Computed values

crystal; symmetry; system; theory; remark; result
Ti3Cr3S; Cm; (010) face, t_film = 11.4 Å; PBE; doubtful: it includes the strain energy of another functional's geometry; E_surf 1.38 J m-2
HfZrCl8; P2; -; MACE-MPA-0+D3(BJ) (machine-learned potential); -; bulk modulus B 14 GPa
Li4Ge2Se5S; P1; -; PBE; -; E_form -0.80 eV atom⁻¹
CdO (cadmium oxide); -; thin film exposing the (001) face, thickness ≈ 12 Å, Cu substituted for the outermost Cd; LDA; -; DOS near EF (about ±0.2 eV) 0.708 states/eV per atom